| crystal | symmetry | system | functional | remark | result |
|---|---|---|---|---|---|
| In2Si2S3O3 | P1, #1 | uniaxial strain ε = -1% along [001] | PET-MAD-S 1.6 (machine-learned potential) | - | lowest zone-center optical phonon frequency (negative if imaginary) 61.56 1/cm |
| TaV2N | C2/m, #12 | - | HSE06 | - | mean density of states in a window of roughly ±0.2 eV centred on EF 0.341 states/eV per atom; mean Fermi speed 4.129 10⁵ m/s |
| NiAu2Cu | Pmmm | - | HSE06 | - | E_form 0.05 eV per atom |
| Au2ZnGeTe4 | I-4, #82 | - | vdW-DF-cx | without LO-TO splitting | highest-frequency Γ mode without LO–TO splitting 214 1/cm |